DFT results

Calculations on the Fm-3m YH2(110)/Pnna SnWO4(010) interface with r2SCAN+rVV10 yield a shortest interatomic distance across the interface of 2.01 Å and an interfacial dipole energy of -2.02 eV. Calculations on the I4/mcm Ta2B(101)/Pm-3m CsHgF3(100) interface with r2SCAN+rVV10 yield a shortest interatomic distance across the interface of 2.00 Å and an interfacial dipole energy of -0.73 eV. With r2SCAN+rVV10, we obtain for the I41/amd Mo2N(001)/I-42d CuAlTe2(001) interface a shortest interatomic distance across the interface of 2.76 Å and an interfacial dipole energy of -1.90 eV. With r2SCAN+rVV10, we obtain for the P6422 TaSi2(0001)/P-3m1 La2O2Se(0001) interface a shortest interatomic distance across the interface of 1.77 Å and an interfacial dipole energy of 1.80 eV. With r2SCAN+rVV10, we obtain for the Pm-3m MgAg(100)/P43212 Y2Ge2O7(001) interface a shortest interatomic distance across the interface of 2.00 Å. With r2SCAN+rVV10, we obtain for the Pm-3m LaPb3(111)/P63mc InN(0001)A interface a shortest interatomic distance across the interface of 2.34 Å and an interfacial dipole energy of 0.38 eV. Calculations on the Fm-3m Au(110)/Pnma LaScO3(001) interface with r2SCAN+rVV10 yield a shortest interatomic distance across the interface of 2.15 Å and an interfacial dipole energy of 0.81 eV. With r2SCAN+rVV10, we obtain for the R-3m PtCoO2(0001)/C2/c BiVO4(110) interface a shortest interatomic distance across the interface of 1.98 Å and an interfacial dipole energy of 0.87 eV. With r2SCAN+rVV10, we obtain for the P-3m1 TiSe2(0001)/Pbam PbZrO3(011) interface a shortest interatomic distance across the interface of 2.91 Å and an interfacial dipole energy of 0.00 eV. With r2SCAN+rVV10, we obtain for the P-6m2 NbN(10-10)/Ia-3d Y3Al5O12(110) interface a shortest interatomic distance across the interface of 1.85 Å. Calculations on the P42/mnm TaO2(100)/P2/c ScTaO4(010) interface with r2SCAN+rVV10 yield a shortest interatomic distance across the interface of 2.00 Å and an interfacial dipole energy of 1.14 eV. With r2SCAN+rVV10, we obtain for the Pm-3m LiTl(100)/Cm InGa3N4(010) [wurtzite (11-20)] interface a shortest interatomic distance across the interface of 1.88 Å and an interfacial dipole energy of -1.50 eV. Calculations on F-43m NbFeSb(100) on Fm-3m NiO(100) with r2SCAN+rVV10 yield a shortest interatomic distance across the interface of 1.84 Å and an interfacial dipole energy of -0.35 eV. With r2SCAN+rVV10, we obtain for the Fm-3m Co2MnSi(110)/R-3m Ba3V2O8(01-12) interface a shortest interatomic distance across the interface of 1.94 Å and an interfacial dipole energy of 1.64 eV. Calculations on P6/mmm TaB2(10-11) on Cmc21 Mg2PN3(100) with r2SCAN+rVV10 yield a shortest interatomic distance across the interface of 2.33 Å and an interfacial dipole energy of 1.67 eV. With r2SCAN+rVV10, we obtain for the Fm-3m LaMg3(111)/R-3c Al2O3(01-12) interface a shortest interatomic distance across the interface of 1.97 Å and an interfacial dipole energy of 0.67 eV. Calculations on the P213 CoSi(110)/F-43m ZnS(110) interface with r2SCAN+rVV10 yield a shortest interatomic distance across the interface of 2.15 Å and an interfacial dipole energy of 0.44 eV. With r2SCAN+rVV10, we obtain for the R-3m Sb(0001)/I-42m Cu2HgGeS4(110) interface a shortest interatomic distance across the interface of 2.48 Å and an interfacial dipole energy of -0.98 eV. Calculations on the P4/nmm ZrSiSe(001)/Fd-3m CoAl2O4(100) interface with r2SCAN+rVV10 yield a shortest interatomic distance across the interface of 2.29 Å. Calculations on the Fm-3m PaAs(100)/P-3m1 SrMg2Sb2(0001) interface with r2SCAN+rVV10 yield a shortest interatomic distance across the interface of 2.61 Å and an interfacial dipole energy of 0.08 eV. With r2SCAN+rVV10, we obtain for Fd-3m HfW2(111) on R3m Sb2TeSe2(0001) a shortest interatomic distance across the interface of 2.71 Å. With r2SCAN+rVV10, we obtain for the P63/mmc Ho(10-10)/I4/mmm Ba2HfS4(001) interface a shortest interatomic distance across the interface of 2.64 Å and an interfacial dipole energy of 1.48 eV. With r2SCAN+rVV10, we obtain for the P41212 Ti5Si4(100)/P63mc InN(10-10) interface a shortest interatomic distance across the interface of 1.82 Å and an interfacial dipole energy of -0.61 eV. Calculations on the Im-3m Ta(110)/Ia-3 Dy2O3(110) interface with r2SCAN+rVV10 yield a shortest interatomic distance across the interface of 2.00 Å and an interfacial dipole energy of 3.35 eV.